tetragonal LaZn₃In (#107) by DFT (r2SCAN) -> D(E) averaged from about 0.2 eV below to about 0.2 eV above EF 0.391 states/eV per atom, Voigt–Reuss–Hill shear modulus 32.66 GPa, VRH-averaged elastic modulus E 84.93 GPa, elastic stiffness constant C11 131.8 GPa, elastic stiffness constant C12 26.89 GPa, elastic stiffness constant C13 55.98 GPa
cubic PtGaGe (#216) by DFT (PBEsol) -> D(E) averaged from about 0.2 eV below to about 0.2 eV above EF 0.331 states/eV per atom, ⟨vF⟩ 9.196 10⁵ m/s, Voigt–Reuss–Hill shear modulus 25.18 GPa, VRH-averaged elastic modulus E 70.99 GPa, elastic stiffness constant C11 157.8 GPa, elastic stiffness constant C12 118.2 GPa
tetragonal AuCoP (#129), same cell size and shape as RhCoP by SOGGA -> D(E) averaged from about 0.2 eV below to about 0.2 eV above EF 0.751 states/eV per atom
orthorhombic W₂CoRh (#25) by DFT-LDA -> D(E) averaged from about 0.2 eV below to about 0.2 eV above EF 0.807 states/eV per atom, ⟨vF⟩ 4.365 10⁵ m/s
tetragonal V₄Cr (#87) by DFT (PBEsol) -> D(E) averaged from about 0.2 eV below to about 0.2 eV above EF 1.401 states/eV per atom
monoclinic AgPt₇Ge₂ (#8) by optB86b-vdW (remark: doubtful) -> D(E) averaged from about 0.2 eV below to about 0.2 eV above EF 0.523 states/eV per atom
MnAl (P4/mmm), at 5 GPa by DFT (r2SCAN) -> D(E) averaged from about 0.2 eV below to about 0.2 eV above EF 0.535 states/eV per atom, ⟨vF⟩ 5.320 10⁵ m/s, spin polarization around the Fermi energy -33.68 %, largest single-site spin moment (m_max) 3.150 μ_B; vs experimental value: MnAl (τ, P4/mmm) at ambient pressure: ordered moment 1.94 μB (for Mn)
tetragonal PtRuCuAl (#131), same cell size and shape as PtAgCuAl by optPBE-vdW -> D(E) averaged from about 0.2 eV below to about 0.2 eV above EF 1.345 states/eV per atom
orthorhombic LaAuZn₂Si (#44) by rSCAN -> D(E) averaged from about 0.2 eV below to about 0.2 eV above EF 0.335 states/eV per atom
tetragonal SrPb₂Bi (#123), ε_biax = -1.6% in the (110) plane by LDA (VWN) -> D(E) averaged from about 0.2 eV below to about 0.2 eV above EF 0.571 states/eV per atom, ⟨vF⟩ 6.147 10⁵ m/s
tetragonal TiPt₃ (#139) by r2SCAN+D3(BJ) -> D(E) averaged from about 0.2 eV below to about 0.2 eV above EF 0.532 states/eV per atom, ⟨vF⟩ 3.680 10⁵ m/s
LaNiP (I41md) by DFT-LDA -> D(E) averaged from about 0.2 eV below to about 0.2 eV above EF 0.493 states/eV per atom
delafossite PdCoO₂, (0001) biaxial strain, ε∥ = +2.4%, ε⊥ = 0 by DFT (PBEsol) -> D(E) averaged from about 0.2 eV below to about 0.2 eV above EF 0.196 states/eV per atom, ⟨vF⟩ 4.491 10⁵ m/s, E(ε) − E(0) 16.14 meV atom⁻¹, mean in-plane stress σ∥ (positive = tensile) 10.08 GPa
Zr2NiSn (P21/m) by vdW-DF-C09 -> D(E) averaged from about 0.2 eV below to about 0.2 eV above EF 0.960 states/eV per atom
tetragonal LiCu₂BiS₄ (#121), ε_biax = +1.5% in the (001) plane by DFT-LDA -> D(E) averaged from about 0.2 eV below to about 0.2 eV above EF 0.450 states/eV per atom
hexagonal Ba₂AgCuBi₂ (#187) by DFT (PBEsol) -> D(E) averaged from about 0.2 eV below to about 0.2 eV above EF 0.086 states/eV per atom, Voigt–Reuss–Hill shear modulus 25.76 GPa, VRH-averaged elastic modulus E 64.04 GPa, elastic stiffness constant C11 93.75 GPa, elastic stiffness constant C12 36.19 GPa, elastic stiffness constant C13 21.99 GPa